{"compound": "W2TiMoTe8", "space_group": "P3m1, no. 156", "method": "DFT-LDA", "remark": "doubtful: it includes the strain energy of another functional's geometry", "E_form [eV atom⁻¹]": -0.19}
{"compound": "BaCdBiF", "space_group": "P4/nmm, no. 129", "method": "DFT (PBEsol)", "volume [Å³/atom]": 26.0}
{"compound": "Tl2S", "space_group": "C2/m", "method": "r2SCAN meta-GGA", "E_form [eV atom⁻¹]": -0.39, "measured": "Tl2S (anti-CdI2 type): formation enthalpy = -97 kJ/mol"}
{"compound": "C5H4N2O2", "space_group": "P21/m, no. 11", "system": "at 4 gigapascals", "method": "HSE06+D3(BJ)", "lowest zone-centre optic mode frequency (negative when imaginary) [cm-1]": 61.89}